Simulation summary

At the hybrid DFT (HSE06) level, a neutral Se vacancy (next to 3 Ag, 1 As and 2 Sn) in Ag2SnAsSe4 (P1) (32-atom cell) shows a density of states within about 0.4 eV of the Fermi level of 0.225 states/eV per atom.
According to DFT (r2SCAN), N at the P position (N(P)) (site 1 of 2) in In₆P₂As₃Sb (P3m1, trigonal) (1 in 6) has a density of states within about 0.4 eV of the Fermi level of 0.412 states/eV per atom.
According to DFT (r2SCAN), a neutral vacant Au site (Va(Au)) in V₂AuS₄ (Imm2, orthorhombic) (35-atom cell) has a density of states within about 0.4 eV of the Fermi level of 0.598 states/eV per atom.
At the TM level, Sc₂ZnGa (P4/mmm, tetragonal) shows a density of states within about 0.4 eV of the Fermi level of 0.623 states/eV per atom.
At the DFT (PBEsol) level, a neutral P-on-Cu antisite (P(Cu)) (next to 12 Cu) in Cu₇P (Fm3̄m, cubic) (32-atom cell) shows a density of states within about 0.4 eV of the Fermi level of 0.287 states/eV per atom.
At the DFT (r2SCAN) level, Y₃NpH₈ (Pm3̄m, cubic) (remark: not the ground state; doubtful: the cells may be in different spin or electronic states, so their differences needn't come from the stated change) shows a density of states within about 0.4 eV of the Fermi level of 0.362 states/eV per atom, a spin polarisation near the Fermi level of 36.22 %, a largest spin moment on one atom of 3.028 μB and an energy of mixing from NpH2 and YH2 in the Fm-3m structure of -4.046 meV/atom.
According to DFT (r2SCAN), InAl₂ (P3̄m1, trigonal) has a density of states within about 0.4 eV of the Fermi level of 0.393 states/eV per atom.
According to BEEF-vdW, HfLi₂Au₂Hg (Cm, monoclinic) has a density of states within about 0.4 eV of the Fermi level of 0.442 states/eV per atom.